r²SCAN+rVV10 run on hydroxylated α-Al2O3(0001) surface with 15.3 bridging OH groups per nm², band of the antisymmetric C-H stretch of CH3 bonded to Si (6 modes per cell) at the reacting site after the step O-H* + SiMe3(NMe2) → O-SiMe3* + HNMe2, 1.4 nm² supercell (remark: not checked against measurements; the product may have lower forms) finished: per-cell infrared absorption intensity for light polarized normal to the surface = 35 km/mol
r²SCAN + Kubo-Greenwood on PBEsol geometries run on Ni2Si [Pnma], randomly placed Ni vacancies, 3.1 per 100 lattice sites, or 5% of the Ni sites, atoms at rest, averaged over directions (remark: not checked against measurements; the extrapolation to zero broadening is over 20% unsure; may be somewhat high, as the method gives the perfect crystal a resistivity too) finished: residual (zero-temperature) resistivity = 29.2 μΩ-cm, specific residual resistivity of the defects ρ_0/c = 9.3 μΩ cm per % of sites
RPBE run on regular silicon-silicon bond close to the Si(001)/nitrided SiO2 interface, 1.2 Å into the Si from interface 1, total charge 0, reaction: Si-Si + H2O → Si-OH + H-Si (remark: one path at one site in one model; not checked against measurements) finished: E_a (forward) = 1.98 eV, reverse activation energy = 1.28 eV, energy change of the reaction (products minus reactants) = 0.70 eV
HSE06 run on Re-for-Mo substitution in a freestanding 2H-phase MoTe2 monolayer (remark: such values missed their lab check) finished: E(0/+1) - E_VBM = 0.83 eV, E_CBM - E(0/+1) = 0.74 eV, ε(+1/0) − E_vac = -4.39 eV, E(-1/0) - E_VBM = 1.35 eV, E_CBM - E(-1/0) = 0.22 eV, ε(0/-1) − E_vac = -3.87 eV
r2SCAN run on ferroelectric orthorhombic HfO2, Ti-C pair (Ti_Hf–C_O), charge -2, at a 4-fold site of O, C1 symmetry, local vibrational mode: the only one, mainly a stretch of Ti-C finished: mode kinetic energy fraction on the defect C = 0.81, kinetic energy fraction of the mode localized on a Ti neighbor at 1.86 Å from the defect C = 0.07, normalized kinetic energy distribution (KED) weight in the mode for a neighboring O atom 2.66 Å away from the defect's C = 0.02
r²SCAN with HSE06 band edges run on rhombohedral GaInZnO4 [R3m, No. 160], W dopant on a Zn site (W_Zn), at the chemical-potential limit giving the lowest formation energy, Δμ(W) = -0.36 eV, Δμ(Zn) = -0.21 eV (elemental references) (remark: an unsure finite-size correction; not checked against measurements) finished: energy of formation for net charge +4 with the electron chemical potential at the VBM = -8.86 eV, energy of formation for net charge +3 with the electron chemical potential at the VBM = -6.76 eV, defect formation energy with E_F halfway between the VBM and CBM = -2.80 eV
r²SCAN+rVV10 run on tetragonal (P42/nmc) Hf0.5Zr0.5O2 co-doped with 12.5 at.% Al and 12.5 at.% Ta (cation basis), zero pressure, one Hf12Zr12Al4Ta4O64 SQS (remark: the tetragonal cell is distorted, and is tetragonal only on average) finished: effective number of nearest neighbors of Al = 4.5, mean bond distance of Al to its bonded neighbours = 1.858 angstrom, effective number of nearest neighbors of Hf = 6.1, mean bond distance of Hf to its bonded neighbours = 2.105 angstrom, effective number of nearest neighbors of Zr = 6.4, mean bond distance of Zr to its bonded neighbours = 2.129 angstrom
harmonic transition-state theory on optB88-vdW//rev-vdW-DF2 run on the reaction Al(CH3CH(CH2)CH3)I* → Al(CH3CH(CH2)CH3)* + I* on Al-terminated Al3Ta(110) (remark: the same calculation in rev-vdW-DF2 missed its lab check on barriers; no saddle was found on the path) finished: log10 k_fwd (s⁻¹) at 200 °C = 9.6, log10 k_fwd (s⁻¹) at 300 °C = 10.4, log10 k_fwd (s⁻¹) at 400 °C = 10.9, log10 k_b (s⁻¹ per site, unit coverages) at 300 °C = 13.0
a collision-limit estimate on PBE0-D3(BJ) run on gas-phase reaction Nb(NtBu)(OtBu)3 → Nb(NtBu)(OtBu)2 + OtBu (remark: not checked against measurements) finished: log10 of the upper limit to the high-pressure-limit rate constant (s⁻¹) at 200 °C = -27.4, log10 of the upper limit to the high-pressure-limit rate constant (s⁻¹) at 300 °C = -18.8, log10 of the upper limit to the high-pressure-limit rate constant (s⁻¹) at 400 °C = -12.8
B2GP-PLYP-D3(BJ)//ωB97X-D3(BJ) run on ionizing collision of an electron with a free Si2HCl5 molecule producing SiCl3SiHCl + Cl⁺ + 2e, parent molecule: pentachlorodisilane (remark: not checked against measurements) finished: 0 K thermochemical limit for the reaction = 17.42 eV
harmonic transition-state theory on r²SCAN+rVV10//rev-vdW-DF2 run on elementary step Mo(OH)Cl4* + H* → MoCl4* + H2O* on Mo(321) (remark: the same calculation in rev-vdW-DF2 missed its lab check on barriers; only an estimate, as no saddle converged) finished: log10(k_f/s⁻¹) at 200 °C, per site at unit coverages = 3.6, log10(k_f/s⁻¹) at 300 °C, per site at unit coverages = 5.7, log10(k_f/s⁻¹) at 400 °C, per site at unit coverages = 7.2
ωB97M-V//ωB97X-D3(BJ) run on gas-phase dissociative ionization e⁻ + W(vinyl)Cl5 → WCl5⁺ + C2H3 + 2 e⁻ (remark: not checked against measurements) finished: 0 K thermochemical limit for the reaction = 10.05 eV